Simulation summary

1. Mn₂S₆Ti (space group C2/m, #12), two-dimensional crystal, 1 layer: DFT-LDA work function 6.0 eV
2. HfZr₂(101̄0) (space group P6/mmm, #191), 17.1 Å film: DFT (r2SCAN) electronic DOS in a window of about ±0.2 eV centered on the Fermi energy 0.897 states/eV per atom
3. FePdTe₂ (space group P3̄m1, #164): PET-OMat-S (machine-learned potential) second-order elastic constant C44 26.90 GPa, VRH Poisson's ratio 0.369, longitudinal sound velocity v_l (polycrystalline) 4.183 km s⁻¹, S-wave velocity of the polycrystalline material 1.904 km s⁻¹, Θ_D (elastic) 237.2 K
4. PSb₂Y₃ (space group I4/mmm, #139): r²SCAN+rVV10+SOC electronic DOS in a window of about ±0.2 eV centered on the Fermi energy 0.098 states/eV per atom
5. Cd₃Se₂Te₃Zn₂ (space group Cm, #8), indium replacing cadmium (next to 4 Se), 1 in 9: DFT (r2SCAN) (remark: doubtful) ΔE_sub 1.0 eV
6. platinum triiodide (space group C2/c, #15): DFT (PBEsol) (remark: doubtful: the gap is so narrow that the bands may be inverted) directionally averaged hole effective mass (harmonic mean) 1.102 mₑ
7. CSi₄ (space group C2, #5), phosphorus replacing silicon (site 4 of 5), 1 in 32: GFN1-xTB (tight binding) theoretical energy gap between occupied and unoccupied states 0.000 eV
8. Be3Zn3SeTe5 (space group P3m1), Mg substituting for Be (site 1 of 3), 1 in 9: M06-SX theoretical largest spacing between adjacent energy levels near the Fermi level 2.097 eV, theoretical energy gap between occupied and unoccupied states 2.097 eV
9. F₂OSb₂Sr₂Zr₂ (space group I4/mmm, #139): hybrid DFT (HSE06) electronic DOS in a window of about ±0.4 eV centered on the Fermi energy 0.230 states/eV per atom
10. F₂Mn₂OSe₂Sr₂ (space group I4/mmm, #139), arsenic replacing selenium, 1 in 8: PBEsol+DMFT maximum PM-phase persistent d-shell moment 4.763 μ_B, largest instantaneous d-shell magnetic moment 4.788 μ_B
11. O1-NiO2 (space group P-3m1): DFT (r2SCAN) theoretical band gap 1.2 eV
12. CdS₃Sn₂ (space group Imm2, #44), two-dimensional crystal, 1 layer: N12-SX (remark: doubtful: this k-mesh is coarse for a metal) E_vac − E_CBM 2.9 eV
13. Bi₂CaMn₂(010) (space group P2₁/m, #11), 4.0 Å film: DFT (PBEsol) (remark: not the ground state) electronic DOS in a window of about ±0.2 eV centered on the Fermi energy 0.911 states/eV per atom, degree of spin polarisation around E_F -4.03 %, largest local magnetic moment (spin contribution) 3.896 μ_B
14. Zr3IrN (space group Cmcm), Hf substituting for Zr (15-fold site), 1 in 18: DFT (r2SCAN) lattice constant a 3.314 Å, unit-cell parameter b 11.52 Å, c 8.859 Å, mean distance between the dopant and its 2 nearest neighbours 2.266 Å, relative change in volume per atom -0.219 %
15. PuSbTe(100) (space group P4/nmm, #129), 4.3 Å film: DFT (PBEsol) net magnetic moment μ 1.7 μ_B/atom
16. CsLaTe₂(112̄0) (space group R3m, #160), 4.7 Å film: hybrid DFT (HSE06) mean nearest-neighbor separation 3.278 Å, slab thickness between the outermost nuclei 2.828 Å, minimum nearest-neighbour distance 3.075 Å